{"compound": "amorphous In-Ga oxide (In:Ga = 3:1)", "system": "O atom (bonded to 3 In and 1 Ga; 2.58 Å from the defect) at an O vacancy with one H 2.3 Å away (charge -1; as H on metal; the missing O was bonded to 3 In; the metals nearest to the vacant site are In at 1.3 Å, In at 2.0 Å, In at 2.5 Å, In at 3.7 Å and In at 3.8 Å)", "method": "r²SCAN", "remark": "not checked against measurements; a learned potential made the glass; the structure isn't a minimum in HSE06; it may ionize in a larger cell; metals trap two of the electrons, and in HSE06 such forms are almost never as stable as charge +1; without the cell's charged background, about 0.2 eV higher per unit of positive charge; with the core hole its sign may differ", "initial-state O 1s core-level binding energy shift relative to the O average in the defect-free film [eV]": 0.03, "change in the atom's initial-state O 1s binding energy on introducing the defect [eV]": -0.14}
{"compound": "amorphous Ga-Zn oxide (Ga:Zn = 5:1)", "system": "Ga atom (bonded to 4 O at 1.82 to 1.92 Å), defect-free, quenched sample 4", "method": "r²SCAN with semicore states", "remark": "such values missed their lab check; a learned potential made the glass", "C_Q (e²qQ/h) of ⁷¹Ga [MHz]": 19.5}